Computed values

HSE gives cadmium diphosphide (CdP2) (space group I4_122, tetragonal) (remark: doubtful: it includes the strain energy of another functional's geometry) a formation energy of -0.16 eV/atom.